DFT results

Crystal	System	Theory	Remark	D(0 K) [eV]
gas-phase dissociation ZrCl3(OMe)⁺ → ZrCl2(OMe) + Cl⁺	-	ωB97M-V//ωB97X-D3(BJ)	not checked against measurements	7.42
gas-phase dissociation Te(NMe2)(OH)⁺ → Te(NMe2)⁺ + OH	-	ωB97M-V//ωB97X-D3(BJ)	not checked against measurements; spin-contaminated	2.68
the gas-phase dissociation GeOBr⁻ → GeO⁻ + Br	-	ωB97M-V//ωB97X-D3(BJ)	not checked against measurements	4.14
gas-phase dissociation SiMeBr⁺ → SiMe + Br⁺	-	ωB97M-V//ωB97X-D3(BJ)	not checked against measurements	7.10
rearranged SnCl3(O2CH)⁺ → SnCl2(O2CH) + Cl⁺ (gas phase)	-	ωB97M-V//ωB97X-D3(BJ)	not checked against measurements	5.96
gas-phase dissociation SiMe(OMe)2⁺ → Si(OMe)2 + CH3⁺	-	ωB97M-V//ωB97X-D3(BJ)	not checked against measurements	5.49
gas-phase Cl-loss channel [TaCl4(OSiH3)]⁺ → [TaCl3(OSiH3)]⁺ + Cl	-	ωB97M-V//ωB97X-D3(BJ)	not checked against measurements	0.52
gas-phase dissociation SiMe(OEt)3⁺ → Si(OEt)3⁺ + CH3	-	ωB97M-V//ωB97X-D3(BJ)	not checked against measurements	0.67
gas-phase dissociation RhCp(CO)(NCMe)⁻ (rearranged) → RhCp(NCMe)⁻ + CO	NCMe: acetonitrile	ωB97M-V//ωB97X-D3(BJ)	not checked against measurements; spin-contaminated	2.20
the gas-phase dissociation Si(vinyl)⁻ → Si⁻ + C2H3	-	ωB97M-V//ωB97X-D3(BJ)	not checked against measurements	3.21
gas-phase fragmentation of the AlH⁻ anion to Al⁻ and atomic H	-	ωB97M-V//ωB97X-D3(BJ)	not checked against measurements; more diffuse functions might bind the anion more	2.85
gas-phase dissociation RuCpMe⁺ → RuMe + Cp⁺	-	ωB97M-V//ωB97X-D3(BJ)	not checked against measurements; unsure, as CCSD(T) disagrees	5.27
H atom loss from the rearranged gas-phase RhHCl2⁺ ion to give RhCl2⁺	-	ωB97M-V//ωB97X-D3(BJ)	not checked against measurements; a ground state's spin is unsure	3.81
formation of the NbCl5⁻ product ion from gas-phase NbCl5(PH3)⁻ by PH3 loss	-	ωB97M-V//ωB97X-D3(BJ)	not checked against measurements; far from the other functionals	0.36
gas-phase dissociation AcOMe⁺ → CH3OC(O)CH2⁺ (rearranged) + H	parent molecule: methyl acetate	ωB97M-V//ωB97X-D3(BJ)	not checked against measurements	2.51
gas-phase dissociation Zn(OH)(dmap)⁻ → Zn(dmap) + OH⁻	dmap: 1-dimethylamino-2-propoxo	ωB97M-V//ωB97X-D3(BJ)	not checked against measurements; the ion is at best metastable; a dipole-bound anion wouldn't show in this basis	2.45
gas-phase dissociation GeCpMe3⁺ → GeCpMe2 + CH3⁺	-	ωB97M-V//ωB97X-D3(BJ)	not checked against measurements	5.53
gas-phase dissociation MeOH⁺ → CH2OH⁺ + H	parent molecule: methanol	ωB97M-V//ωB97X-D3(BJ)	not checked against measurements	0.93
gas-phase fragmentation of the SiCl3I⁻ anion to SiCl2I⁻ and atomic chlorine	-	ωB97M-V//ωB97X-D3(BJ)	not checked against measurements	2.62
formation of the ZrF⁻ product ion from gas-phase ZrF(OH)⁻ by OH loss	-	ωB97M-V//ωB97X-D3(BJ)	not checked against measurements	5.49
gas-phase dissociation SiCl3(OiPr)⁺ → SiCl3⁺ + OiPr	-	ωB97M-V//ωB97X-D3(BJ)	not checked against measurements	2.80
the gas-phase dissociation YHCl2⁻ → YHCl⁻ + Cl	-	ωB97M-V//ωB97X-D3(BJ)	not checked against measurements	5.45
gas-phase dissociation ZrCpMe⁺ → ZrCp⁺ + CH3	-	ωB97M-V//ωB97X-D3(BJ)	not checked against measurements	2.74
gas-phase cleavage of B(NH2)2⁺ into B(NH2) and NH2 with charge retention on NH2	-	ωB97M-V//ωB97X-D3(BJ)	not checked against measurements	9.27